Calculations on the band of the O-H stretch of weakly hydrogen-bonded OH bonded to Si (one mode per cell) at the reacting site before the step O-MoCl4* + H2O → O-MoCl3(OH)* + HCl (earlier: MoCl5 binds at O-H and loses Cl as HCl) on α-cristobalite SiO2(101) with a single-silanol density of 4.9 nm⁻² (1.6 nm² cell) with rev-vdW-DF2 yield an average length of the stretching bonds of 0.981 Å.
Calculations on the band of the antisymmetric C-H stretch of CH3 bonded to O (mixed with the symmetric C-H stretch of CH3 bonded to C; 2 modes per cell) at the reacting site after the step Si-H* + Hf(MeCp)2Me(OMe) → Si-Hf(MeCp)2(OMe)* + CH4 on Si(100)-(2×1), with one H on each dimer atom (1.2 nm² cell) with r2SCAN+rVV10 (remark: the product may have lower forms) yield an average length of the stretching bonds of 1.097 Å and a longitudinal Cartesian force constant between the bonded atoms of 28.3 eV/Å².
With PBEsol, we obtain for the band of the O-H stretch of hydrogen-bonded OH bonded to two Hf (one mode per cell) at the reacting site before the step O-H* + AlEt3 → O-AlEt2* + C2H6 on hydroxylated monoclinic HfO2(-111), with 2.3 terminal OH and 2.3 bridging OH per nm² (1.3 nm² cell) an average length of the stretching bonds of 1.029 Å.
Calculations on the band of the symmetric C-H stretch of CH2 bonded to C and Zn (one mode per cell) at the reacting site before the step O-H* + O-ZnEt* → (O)2Zn* + C2H6 (earlier: ZnEt2 binds at O-H and loses Et as C2H6) on amorphous InGaZnO4 surface with 6.9 OH groups per nm² (1.2 nm² cell) with rev-vdW-DF2 (remark: one small patch, and a learned potential made the glass) yield an average length of the stretching bonds of 1.103 Å.